DFT results

| compound | space group | case | functional | remark | ΔEf [eV] |
|---|---|---|---|---|---|
| AuCsPRb | Ama2, no. 40 | neutral Cs interstitial, 32-atom cell, from the pure elements | HSE | doubtful: it includes the strain energy of another functional's geometry | 2.56 |
| matlockite-type BiBrO | - | neutral Bi vacancy, 24-atom cell, from the pure elements | r²SCAN | doubtful: it includes the strain energy of another functional's geometry | 6.99 |
| Ag₃Ba₂GaIn₄ | P4̄m2, no. 115 | neutral Ag vacancy (4-fold site), 30-atom cell, from the pure elements | N12 | doubtful: it includes the strain energy of another functional's geometry | 0.52 |
| As₃Ga₇P₄ | Cm, no. 8 | neutral As-on-Ga antisite (site 7 of 7), 42-atom cell, from the pure elements | r²SCAN | - | 2.71 |